DFT results

formula  symmetry  system  method  remark  relative energy (rocksalt phase = 0) [meV per atom]
strontium oxide  P6₃/mmc  initialized in the P63/mmc phase  r2SCAN+D3(BJ)  doubtful: it includes the strain energy of another functional's geometry  108.7
barium oxide  P6₃/mmc  input structure: wurtzite (B4)  PBEsol+D3(BJ)  -  92.81